Zr4O (space group Pm-3m); r2SCAN; optical reflectivity R at 450 nm 63 %; optical reflectivity R at 550 nm 63 %; optical reflectivity R at 633 nm 62 %; optical reflectivity R at 650 nm 62 %
Pt2NiTe6 (space group C2/m); r²SCAN+rVV10; optical reflectivity R at 450 nm 50 %; optical reflectivity R at 550 nm 51 %; optical reflectivity R at 633 nm 51 %; optical reflectivity R at 650 nm 51 %
Bi2AgZr6 (space group P-62m); r2SCAN; optical reflectivity R at 450 nm 46 %; optical reflectivity R at 550 nm 52 %; optical reflectivity R at 633 nm 54 %; optical reflectivity R at 650 nm 53 %
Mg3ZnGa3 (space group C2/m); r2SCAN; optical reflectivity R at 450 nm 75 %; optical reflectivity R at 550 nm 66 %; optical reflectivity R at 633 nm 60 %; optical reflectivity R at 650 nm 59 %
CoFe2Ti3 (space group P4/mmm); r2SCAN; optical reflectivity R at 450 nm 52 %; optical reflectivity R at 550 nm 52 %; optical reflectivity R at 633 nm 55 %; optical reflectivity R at 650 nm 56 %
Y2SeBr2 (space group R-3m); r²SCAN+rVV10; optical reflectivity R at 450 nm 56 %; optical reflectivity R at 550 nm 32 %; optical reflectivity R at 633 nm 39 %; optical reflectivity R at 650 nm 41 %
Pt4CuSn (space group C2/m); r2SCAN; optical reflectivity R at 450 nm 49 %; optical reflectivity R at 550 nm 58 %; optical reflectivity R at 633 nm 62 %; optical reflectivity R at 650 nm 63 %
Y4Mg3Co (space group P4/mmm); r2SCAN; optical reflectivity R at 450 nm 53 %; optical reflectivity R at 550 nm 48 %; optical reflectivity R at 633 nm 50 %; optical reflectivity R at 650 nm 50 %
BaCa2Pd2 (space group C2/m); r2SCAN; optical reflectivity R at 450 nm 41 %; optical reflectivity R at 550 nm 44 %; optical reflectivity R at 633 nm 52 %; optical reflectivity R at 650 nm 53 %
InZr4Si (space group P4/mcc); r2SCAN; optical reflectivity R at 450 nm 44 %; optical reflectivity R at 550 nm 51 %; optical reflectivity R at 633 nm 56 %; optical reflectivity R at 650 nm 56 %
Pt2LaGe3 (space group I4/mmm); r2SCAN; optical reflectivity R at 450 nm 47 %; optical reflectivity R at 550 nm 43 %; optical reflectivity R at 633 nm 48 %; optical reflectivity R at 650 nm 48 %
Ir2Sr3Ge4 (space group C2/m); r2SCAN; optical reflectivity R at 450 nm 39 %; optical reflectivity R at 550 nm 40 %; optical reflectivity R at 633 nm 40 %; optical reflectivity R at 650 nm 39 %
HfTiNi4Al2 (space group P-6m2); r2SCAN; optical reflectivity R at 450 nm 51 %; optical reflectivity R at 550 nm 53 %; optical reflectivity R at 633 nm 49 %; optical reflectivity R at 650 nm 48 %
Rh3V13 (space group Amm2); r2SCAN; optical reflectivity R at 450 nm 57 %; optical reflectivity R at 550 nm 60 %; optical reflectivity R at 633 nm 63 %; optical reflectivity R at 650 nm 64 %
Ti2Rh2In (space group P4/mbm); r2SCAN; optical reflectivity R at 450 nm 53 %; optical reflectivity R at 550 nm 59 %; optical reflectivity R at 633 nm 58 %; optical reflectivity R at 650 nm 58 %
SnIr2Hf2 (space group P4/mbm); r2SCAN; optical reflectivity R at 450 nm 49 %; optical reflectivity R at 550 nm 49 %; optical reflectivity R at 633 nm 52 %; optical reflectivity R at 650 nm 54 %
ZnPd2Hf (space group I4/mmm); r2SCAN; optical reflectivity R at 450 nm 48 %; optical reflectivity R at 550 nm 50 %; optical reflectivity R at 633 nm 52 %; optical reflectivity R at 650 nm 52 %
VNbCP (space group P63mc); r2SCAN; optical reflectivity R at 450 nm 48 %; optical reflectivity R at 550 nm 50 %; optical reflectivity R at 633 nm 53 %; optical reflectivity R at 650 nm 54 %
epsilon-Ti2N (space group P42/mnm); r2SCAN; optical reflectivity R at 450 nm 47 %; optical reflectivity R at 550 nm 51 %; optical reflectivity R at 633 nm 49 %; optical reflectivity R at 650 nm 49 %
Mn12Dy (space group I-4m2); r2SCAN; optical reflectivity R at 450 nm 46 %; optical reflectivity R at 550 nm 46 %; optical reflectivity R at 633 nm 49 %; optical reflectivity R at 650 nm 50 %
Zn4MnMg (space group F-43m); r2SCAN; optical reflectivity R at 450 nm 64 %; optical reflectivity R at 550 nm 65 %; optical reflectivity R at 633 nm 65 %; optical reflectivity R at 650 nm 65 %
Th4Sb2AsP (space group P2/m); r²SCAN+rVV10; optical reflectivity R at 450 nm 35 %; optical reflectivity R at 550 nm 32 %; optical reflectivity R at 633 nm 27 %; optical reflectivity R at 650 nm 28 %
Hf2MoGa (space group P4/mmm); r2SCAN; optical reflectivity R at 450 nm 50 %; optical reflectivity R at 550 nm 52 %; optical reflectivity R at 633 nm 53 %; optical reflectivity R at 650 nm 53 %
Sn3RuCa2 (space group P63/mmc); r2SCAN; optical reflectivity R at 450 nm 55 %; optical reflectivity R at 550 nm 59 %; optical reflectivity R at 633 nm 58 %; optical reflectivity R at 650 nm 59 %